Calculations on NbV3Ni8 [No. 71] with CHGNet 0.3.0 (machine-learned potential) (remark: without LO-TO splitting) yield a highest Γ-point phonon frequency of 245 1/cm.
With SCAN+rVV10, we obtain for Mg3SOSe [No. 9] a calculated band gap of 2.31 eV.